When C₂Cl₄N₃P (space group Cmcm) is calculated with rVV10, the atomic volume is 19.0 Å^3/atom.

We ran DFT (PBEsol) on Li2CdGeSe2Te2 (space group Fmm2) and found that its average electron effective mass is 0.24 mₑ.

We ran PET-MAD-S 1.6 (machine-learned potential) on AlCa₂LiSe₄ (space group I-4) and found that its atomic volume is 28.7 Å^3/atom.

When ordered CaCuP₀.₅As₀.₅ (space group P-6m2) is calculated with OFR2, the atomic volume is 18.7 Å^3/atom.